Simulation summary

Formula	Symmetry	Case	Functional	Remark	Result
Lu-Ta co-doped m-HfO2 (P21/c), 12.5 cat% Lu and 12.5 cat% Ta	-	stress-free, one quasi-random Hf24Lu4Ta4O64 cell	DFT (PBEsol)	not checked against measurements	minimum pseudocubic lattice parameter 5.103 Å; median of the three pseudocubic lattice parameters 5.184 Å; long-axis lattice parameter of the pseudocubic cell 5.273 Å
monoclinic hafnia	P2_1/c	As replacing O (As_O), on the O site with 3 Hf neighbours at a mean 2.08 Å, net spin 1 μB at charge +2 and 0 μB at charge +1, in a metastable form at charge +1	HSE06 hybrid DFT	it has rearranged away from the named sites; one charge is never the lowest (negative U); such energies were too low in their lab check	vertical emission energy for radiative capture of an electron by the defect in charge state +2 2.05 eV; vertical defect-to-conduction-band transition energy, initial charge +1 3.90 eV
amorphous SiO2 with 4.1×10¹⁴ OH/cm²	-	reaction O-H* + Ru(acac)2(CO)2 → O-Ru(acac)(CO)2* + Hacac (Ru(acac)2(CO)2 = bis(acetylacetonato)dicarbonylruthenium) at a full inhibitor layer of acetic acid (bound by AcOH + OH* → C2H3O2* + H2O; 3.4 per nm²), less one molecule per cell,, 1.45 nm² cell, gas at 10 Pa	transition-state theory on ωB97M-V//r2SCAN+rVV10	not checked against measurements; one patch of a glass that a learned potential made; the slab has a lower form; with estimated vibrations	log10 of the net rate per site in s⁻¹ at 150 °C, for this reaction in the absence of competing ones -6.9; log10 of the net rate per site in s⁻¹ at 250 °C, for this reaction in the absence of competing ones -6.3; log10 of the net rate per site in s⁻¹ at 350 °C, for this reaction in the absence of competing ones -5.8
MeNH2 adsorbed on bare Si(100), with buckled dimers (p(2×2))	-	coverage 0.85 per nm², intact	RPA@PBEsol//r2SCAN+rVV10	the same calculation in CCSD(T)-corrected RPA+rSE missed its lab check	adsorption energy, defined as E(adsorbate/surface) − E(surface) − E(free adsorbate) -1.74 eV
aqueous half-reaction [Pt(OH)4(H2O)2] + 2 H⁺ + 2 e⁻ ⇌ [Pt(OH)2(H2O)2] + 2 H2O	-	-	ωB97M-V/SMD//B3LYP-D4 with 12 explicit outer waters	the method's mean absolute error on like measurements is 0.19 V	E° vs SHE 0.93 V
a-In-Ga-O (cation ratio In:Ga = 1:1)	-	O atom (neighbours Ga at 1.90 Å (which has 5 O), Ga at 2.01 Å (5 O), Ga at 2.07 Å (5 O), In at 2.26 Å (6 O)), defect-free, quenched sample 1, 1 eV broadening, energy scale calibrated to ZnO's measured peak	LAK with a full core hole on r2SCAN geometries	such values missed their lab check; a learned potential made the glass	O K-edge onset energy (σ = 0.25 Mb) 532.46 eV; O K-edge absorption centroid position in the 528–548 eV window 538.88 eV; oxygen K-edge absorption peak energy (1st of 5 peaks) 534.5 eV; O K-edge absorption peak energy (2nd of 5 peaks) 536.5 eV; O K-edge XAS peak energy E_peak (3rd of 5) 538.9 eV; photon energy of the 4th of 5 absorption maxima at the oxygen K edge 540.8 eV
gas-phase dissociation GaMe(tBu) → GaMe + tBu	-	-	B2GP-PLYP-D3(BJ)//ωB97X-D3(BJ)	not checked against measurements	bond cleavage energy at 0 K 1.00 eV
the gas-phase dissociative ionization e⁻ + RuCl2(NH2) → RuCl2⁺ + NH2 + 2 e⁻	-	-	r2SCAN-D4//ωB97X-D3(BJ)	not checked against measurements	thermodynamic threshold energy at 0 K 11.71 eV
asymmetric 33.6° grain boundary (-2 -13 5)/(-3 -3 2) (Σ33) in fcc Al	-	-	DFT (PBEsol)	not checked against measurements; sensitive to the k-points	interfacial energy of the grain boundary 0.63 J/m²
non-crystalline In–Ga–Zn oxide with [In]:[Ga]:[Zn] = 1:1:4	-	O atom (bonded to 4 Zn; 3.03 Å from the defect) at an O vacancy holding one H (charge -1; as H on metal; the missing O was bonded to 1 Ga and 2 Zn; nearest metals Ga at 1.9 Å, Zn at 2.0 Å, Zn at 2.5 Å, Zn at 3.5 Å and Zn at 3.6 Å)	r2SCAN meta-GGA	such values missed their lab check; a learned potential made the glass; metals trap two of the electrons, and in HSE06 such forms are almost never as stable as charge +1; includes a lasting rearrangement of the glass	¹⁷O quadrupole coupling constant (C_Q) 1.20 MHz; ηQ 0.52
(100) surface of copper carrying 1.0 F per nm² on the terrace	-	etch step *CuF + *F → CuF2(g) (the Cu is an adatom, and takes F from the terrace), 1.01 nm² cell	rev-vdW-DF2//r2SCAN+rVV10	not checked against measurements; a higher saddle may lie on the way	activation energy Ea 0.21 eV; reverse activation barrier relative to the adsorbed products 0.39 eV
one NO molecule on free-standing monolayer h-BN with a triangular nine-atom hole (six B and three N) whose 9 rim atoms each carry one H	-	-	RPBE-D3(0) on r2SCAN+rVV10 geometries	r2SCAN+rVV10 missed its lab check on the few such cases measured; partly strain, at r2SCAN+rVV10's lattice constant; only a gas that has settled in a well meets a barrier	ΔETS for permeation (vs. free gas) -0.069 eV
reaction Mo(EtCp)* + O* → Mo(cyclo[C(CHCH3)CHCHCHCH])* + OH* on Mo(110)	-	-	optB88-vdW//rev-vdW-DF2	this method puts whole depositions too far uphill	reaction energy E_rxn, non-interacting separate adsorbates 0.58 eV
gaseous SiF3(NHMe)	-	name: trifluoro(methylamino)silane	ωB97M-V//ωB97X-D3(BJ)	not checked against measurements; the ion is at best metastable; a dipole-bound anion wouldn't show in this basis	adiabatic electron affinity -0.84 eV
copper cluster (n = 6) on a bare NiAl(110) substrate	-	unreacted with the surface	RPBE	the same calculation in r2SCAN+rVV10 missed its lab check	energy of the heaped or upright form less the flat-lying form 0.38 eV
a free-standing (110) film of 6 cation layers cut from tetragonal (P42/nmc) ZrO2	-	indexed on a 3.6 × 3.6 × 5.2 Å cell, with 1 × (O replaced by NH) on each face per 26 Å² cell	LDA on r2SCAN+rVV10 geometries	not checked against measurements; it may have no barrier to the lower form; only metastable	γ_surf (mean of both faces, relative to the crystal and free NH3 and H2O at 0 K) 2.7 J/m²; relative energy ΔE with the bulk m-phase (P21/c) and isolated NH3 and H2O at 0 K as reference states 794.8 meV per cation; E(products) − E(reactants) per O replaced by NH when the bare slab reacts with NH3 and liberates H2O 0.887 eV
low-density a-InGaZnO4 model with ρ = 5.53 g·cm⁻³	-	Ga atom (bonded to 4 O at 1.82 to 1.86 Å), defect-free, quenched sample 2	HSE06 on r2SCAN geometries	such values missed their lab check; a learned potential made the glass; the sign means little, as η is near 1	nuclear quadrupole coupling constant C_Q of ⁷¹Ga -13.1 MHz
Si dangling bond back-bonded to three C atoms near the interface of SiO2 on the polar (0001) and (000-1) faces of 4H-SiC	-	0.8 Å into the 4H-SiC from interface 1, the Si face, (0001), of 4H-SiC against SiO2, total charge 0, reaction: Si-H + NH3 → Si-NH2 + H2	RPBE	one path at one site in one model; the bonds that change differ from those named; not checked against measurements	initial-state energy relative to the isolated neutral passivated site and gas-phase NH3 1.04 eV; energy of the final configuration relative to an isolated uncharged passivated centre and one NH3 molecule in vacuum 1.09 eV
wurtzite Al0.67Sc0.33N doped with 4.17% B on the cation sites	-	stress-free, one quasi-random Al30Sc16B2N48 cell	HSE06 hybrid DFT	-	low-frequency dielectric constant for E ⊥ c, clamped cell 9.53; clamped static relative permittivity along the c axis 14.70
amorphous In-Ga-Zn oxide (In:Ga:Zn = 2:1:1)	-	O atom (neighbours Ga at 1.88 Å (which has 3 O), Ga at 2.03 Å (5 O), Zn at 2.18 Å (3 O), In at 2.23 Å (5 O); 2.46 Å from the defect) at an O vacancy holding one H (charge -1; as H on metal; the missing O was bonded to 2 Ga and 1 Zn; nearest metals Ga at 1.7 Å, Ga at 1.9 Å, Zn at 2.4 Å, Ga at 2.6 Å and Ga at 3.7 Å)	r2SCAN meta-GGA	not checked against measurements; a learned potential made the glass; the structure isn't a minimum in HSE06; metals trap two of the electrons, and in HSE06 such forms are almost never as stable as charge +1; without the cell's charged background, about 0.2 eV higher per unit of positive charge; with the core hole its sign may differ	initial-state ΔBE(O 1s) vs. the O mean in the defect-free film 0.74 eV; initial-state oxygen 1s core-electron binding energy minus that of the same atom without the defect 0.39 eV
non-crystalline In–Ga–Zn oxide with [In]:[Ga]:[Zn] = 5:1:3	-	Ga atom (bonded to 5 O; 2.71 Å from the defect) at interstitial H (charge -1; as a hydroxyl; nearest metals In at 2.4 Å, In at 2.6 Å, In at 2.6 Å, Ga at 2.7 Å and In at 3.0 Å)	LAK on r2SCAN geometries	such values missed their lab check; a learned potential made the glass; the structure isn't a minimum in HSE06; it may ionize in a larger cell; metals trap two of the electrons, and in HSE06 such forms are almost never as stable as charge +1	nuclear quadrupole coupling constant C_Q of ⁷¹Ga -20.0 MHz
amorphous In-Ga-Zn oxide (In:Ga:Zn = 1:2:1)	-	O atom (neighbours Ga at 1.88 Å (which has 4 O), Zn at 1.91 Å (3 O), Zn at 1.99 Å (5 O); 3.06 Å from the defect) at an O vacancy (charge +1; the missing O was bonded to 1 In, 1 Ga and 1 Zn; nearest metals In at 1.9 Å, Zn at 2.0 Å, Ga at 2.6 Å, Ga at 3.7 Å and Ga at 3.9 Å)	r2SCAN meta-GGA	a learned potential made the glass; this form is never the stable one in HSE06	s-projected atomic spin population (PAW sphere) 0.008 electrons; α minus β p-electron population in the atom's PAW sphere 0.107 electrons
gas-phase dissociative electron attachment e⁻ + InMe2(NCO) → InMe(NCO)⁻ + CH3	-	-	r2SCAN-D4//ωB97X-D3(BJ)	not checked against measurements	thermodynamic threshold energy at 0 K 0.28 eV
gas-phase reaction MoCl5 + cyclo[OSiH2OSiH2OSiH2] → Mo(OSiH2OSiH2OSiH2Cl)Cl4	-	second reactant: a molecular model of a siloxane ring of three Si; surface modeled: silica	r2SCAN-D4//ωB97X-D3(BJ)	not checked against measurements; the new group bends back onto the metal, which a surface may not allow; the bond is only partly broken in the product	ΔH_rxn at 298 K -42.6 kJ/mol